Simulation summary

Crystal & Space group & Case & Functional & Remark & Result \\
\hline
monoclinic HfO2 & - & diffusion of interstitial Cu, path: the lowest for long-range travel, charge +2 & DFT-r2SCAN & not checked against measurements & activation barrier for hopping 3.15 eV \\
diamond cubic Si & Fd-3m & Fe migration by the interstitial mechanism, path: the lowest for long-range travel, charge 0 & DFT-PBEsol & - & activation barrier for hopping 0.78 eV \\
Co1 Si2 & Fm-3m, no. 225 & diffusion of interstitial Au & optB86b-vdW on r²SCAN geometries & not checked against measurements; a lower, disordered structure isn't counted & 3D migration barrier 2.92 eV; formation energy of the highest transition state for Au migration, referenced to bulk Au 4.46 eV \\
C1 Ti1 & Fm-3m, no. 225 & diffusion of interstitial Ru & PBEsol on r²SCAN geometries & not checked against measurements & 3D migration barrier 1.43 eV; formation energy of the highest transition state for Ru migration, referenced to bulk Ru 9.02 eV \\
Si2 Ti1 & Fddd, no. 70 & vacancy-mediated Fe diffusion, replacing titanium, with a titanium-site vacancy as its partner, axes labelled in order of increasing length a, b, c & PBEsol on r²SCAN geometries & not checked against measurements; an upper bound; a lower path may be missing; activation energies built on it missed their lab check & energy barrier for migration parallel to [1-10] 4.05 eV; upper bound on the migration barrier within the (001) plane 4.41 eV; upper limit on the migration energy for diffusion in all three dimensions 4.41 eV; highest saddle-point energy for solute jumps, relative to the most stable solute–vacancy pair 4.05 eV \\
Al3 Ti1 & I4/mmm, no. 139 & vacancy-mediated Fe diffusion, Al-site substitutional–vacancy pair, vacancy also on the Al site & PBEsol on r²SCAN geometries & not checked against measurements; an upper bound; activation energies built on it missed their lab check & migration barrier within the (001) plane 0.88 eV; upper limit on the migration energy for diffusion in all three dimensions 1.27 eV; highest saddle-point energy for solute jumps, relative to the most stable solute–vacancy pair 0.88 eV \\
Si1 Y1 & Cmcm, no. 63 & point defect V_Si & DFT-r2SCAN & this method missed its lab check on diffusion in compounds; uses lower magnetic states in which it wasn't relaxed & activation energy for migration along [001] 0.94 eV; activation energy for diffusion along c (formation + migration), stoichiometric crystal at 300 °C 3.02 eV \\